DFT results

| crystal | system | theory | remark | specific resistance added to the clean boundary's [fΩ m²] | specific resistance [fΩ m²] | mean electron reflection probability [%] | Landauer conductance per area [×10¹⁵ S/m²] |
|---|---|---|---|---|---|---|---|
| N at the bcc W Σ19(116)[11̄0] STGB | interstitially segregated, 1.62 solute atoms per square nanometre | r2SCAN + Landauer transport | this method missed its lab check on pure metals' clean boundaries; may not be converged | -0.15 | 1.15 | 50.3 | 0.4365 |
| F solute at the fcc Ir Σ7 (321)[1̄11] STGB | substitutional at Ir site, 3.62 solute atoms/nm² | PBEsol + SOC + Landauer transport | the same calculation in r2SCAN missed its lab check on pure metals' clean boundaries; the solute changed the boundary's structure; may not be converged | 0.111 | 0.855 | 62.0 | 0.7256 |